Computed values

r2SCAN+rVV10 run on AgTe2S [Cm] finished: interband part of Im ε(ω) at a photon energy of 0.5 eV = 8.5, interband part of Im ε(ω) at a photon energy of 0.75 eV = 18, interband part of Im ε(ω) at a photon energy of 1 eV = 26, interband part of Im ε(ω) at a photon energy of 1.25 eV = 29, interband part of Im ε(ω) at a photon energy of 1.5 eV = 30, interband part of Im ε(ω) at a photon energy of 2 eV = 20
r2SCAN run on Fr2AmTe3O12 [R-3m] finished: magnitude of ms(Am) with SOC = 4.40 μ_B